DFT results

Within PET-OMat-S (machine-learned potential), K2NiH4 (space group I4/mmm, no. 139) (on the lattice of Rb2NiH4) is found to have an elastic stiffness constant C44 of 2.67 GPa, a Poisson's ratio (Voigt–Reuss–Hill average) of 0.233, a polycrystalline longitudinal sound velocity of 3.091 km/s, a polycrystalline transverse sound velocity of 1.823 km/s and a θ_D^el of 221.1 K. Zr3Ru3GeSi2 (space group P-62m, no. 189) was studied in SevenNet-0 (machine-learned potential), where its elastic stiffness constant C44 equals 58.95 GPa, its Poisson's ratio (Voigt–Reuss–Hill average) equals 0.385, its polycrystalline longitudinal sound velocity equals 5.597 km/s, its polycrystalline transverse sound velocity equals 2.422 km/s and its θ_D^el equals 320.0 K. Within MACE-MPA-0 (machine-learned potential), In3Al4P4As3 (space group R3m, no. 160) is found to have an elastic stiffness constant C44 of 25.80 GPa, a Poisson's ratio (Voigt–Reuss–Hill average) of 0.317, an empirically estimated Vickers hardness of 4.717 GPa, a polycrystalline longitudinal sound velocity of 5.434 km/s, a polycrystalline transverse sound velocity of 2.815 km/s and a θ_D^el of 324.8 K. Within PET-OMat-S (machine-learned potential), Lu4FeMg3 (space group P4/mmm, no. 123) is found to have an elastic stiffness constant C44 of 37.21 GPa, a Poisson's ratio (Voigt–Reuss–Hill average) of 0.262, a polycrystalline longitudinal sound velocity of 3.409 km/s, a polycrystalline transverse sound velocity of 1.936 km/s and a θ_D^el of 222.3 K. Within GGA-PBEsol, MgHg4STe4 (space group I-4m2, no. 119) is found to have an elastic stiffness constant C44 of 17.37 GPa, a Poisson's ratio (Voigt–Reuss–Hill average) of 0.364, a polycrystalline longitudinal sound velocity of 2.935 km/s, a polycrystalline transverse sound velocity of 1.359 km/s and a θ_D^el of 142.9 K. Within MACE-MPA-0 (machine-learned potential), Zn6SSeTe4 (space group P3m1, no. 156) is found to have an elastic stiffness constant C44 of 17.43 GPa, a Poisson's ratio (Voigt–Reuss–Hill average) of 0.314, a polycrystalline longitudinal sound velocity of 3.791 km/s, a polycrystalline transverse sound velocity of 1.975 km/s and a θ_D^el of 218.6 K. Within SevenNet-0 (machine-learned potential), BaNi4O7 (space group P6_3/m, no. 176) is found to have an elastic stiffness constant C44 of 28.98 GPa, a Poisson's ratio (Voigt–Reuss–Hill average) of 0.341, a polycrystalline longitudinal sound velocity of 4.545 km/s, a polycrystalline transverse sound velocity of 2.233 km/s and a θ_D^el of 320.8 K. Ga3AlPSb3 (space group R3m) was studied in PET-OMAD-S (machine-learned potential), where its elastic stiffness constant C44 equals 25.11 GPa, its Poisson's ratio (Voigt–Reuss–Hill average) equals 0.277, its empirically estimated Vickers hardness equals 4.232 GPa, its polycrystalline longitudinal sound velocity equals 4.277 km/s, its polycrystalline transverse sound velocity equals 2.377 km/s and its θ_D^el equals 264.5 K. Co4RhNi (space group P-6m2, no. 187) was studied in PET-OMat-S (machine-learned potential), where its elastic stiffness constant C44 equals 85.89 GPa, its Poisson's ratio (Voigt–Reuss–Hill average) equals 0.248, its polycrystalline longitudinal sound velocity equals 5.650 km/s, its polycrystalline transverse sound velocity equals 3.270 km/s and its θ_D^el equals 478.6 K. Within PET-OMat-S (machine-learned potential), Mn5Pt4Au (space group P4/mmm, no. 123) (remark: not the ground state) is found to have an elastic stiffness constant C44 of 82.55 GPa, a Poisson's ratio (Voigt–Reuss–Hill average) of 0.317, a polycrystalline longitudinal sound velocity of 3.976 km/s, a polycrystalline transverse sound velocity of 2.059 km/s and a θ_D^el of 276.4 K. SrMgPd2Hg (space group I-4m2, no. 119) was studied in PET-MAD-S 1.6 (machine-learned potential), where its elastic stiffness constant C44 equals 21.81 GPa, its Poisson's ratio (Voigt–Reuss–Hill average) equals 0.371, its polycrystalline longitudinal sound velocity equals 3.437 km/s, its polycrystalline transverse sound velocity equals 1.558 km/s and its θ_D^el equals 186.4 K. Sn3P2Se6 (space group P-3, no. 147) was studied in PET-MAD-S 1.6 (machine-learned potential), where its elastic stiffness constant C44 equals 18.37 GPa, its Poisson's ratio (Voigt–Reuss–Hill average) equals 0.328, its polycrystalline longitudinal sound velocity equals 3.273 km/s, its polycrystalline transverse sound velocity equals 1.656 km/s and its θ_D^el equals 183.0 K. Within PET-MAD-S 1.6 (machine-learned potential), Pd2Al (space group P6_3/mmc, no. 194) is found to have an elastic stiffness constant C44 of 38.75 GPa, a Poisson's ratio (Voigt–Reuss–Hill average) of 0.381, a polycrystalline longitudinal sound velocity of 4.829 km/s, a polycrystalline transverse sound velocity of 2.115 km/s and a θ_D^el of 291.7 K. Within r²SCAN, SnBi2HfO6 (space group R3, no. 146) is found to have an elastic stiffness constant C44 of 9.17 GPa. MnFeCoNi (space group I-4m2, no. 119) was studied in SevenNet-l3i5 (machine-learned potential), where its elastic stiffness constant C44 equals 139.7 GPa, its Poisson's ratio (Voigt–Reuss–Hill average) equals 0.329, its polycrystalline longitudinal sound velocity equals 6.018 km/s, its polycrystalline transverse sound velocity equals 3.041 km/s and its θ_D^el equals 453.5 K. As measured, MnFeCoNi (Fm-3m) has a Poisson's ratio of 0.22 (polycrystal). Within PET-OMat-S (machine-learned potential), TaPdHg2 (space group P4/mmm) is found to have an elastic stiffness constant C44 of 59.60 GPa, a Poisson's ratio (Voigt–Reuss–Hill average) of 0.383, a polycrystalline longitudinal sound velocity of 3.358 km/s, a polycrystalline transverse sound velocity of 1.462 km/s and a θ_D^el of 184.4 K.